Compound & Symmetry & Functional & Result \\
\hline
Cd1 Se4 Th5 & R3̄m & r2SCAN+rVV10 & shear modulus 28 GPa; Young's modulus 76 GPa \\
Cr1 H4 I3 N1 & Cc & r2SCAN+rVV10 & net magnetic moment 0.0 μB/atom \\
Cl5 Mn2 N1 Sr2 & P4̄2₁m & r2SCANh & largest atomic moment 3.71 μB; magnetisation 0.00 T \\
Bi2 Ge1 Te4(0001) & R3̄m & r2SCAN+D4 & ionization energy 5.4 eV \\
B1 Mn1 O4 Sb1(100) & Pnma & r2SCAN+U & surface energy 0.6 J/m2 \\
MoMn3AlAs4 & Cm & r2SCAN+rVV10 & formation energy -0.3 eV/atom \\
Ge1 In2 Po1(110) & I4̄2d & r2SCAN+rVV10 & ionization energy 4.6 eV \\
double perovskite LiBa₂ReO₆ & Fm3̄m & r2SCAN & electronic permittivity by r2SCAN 4.30 \\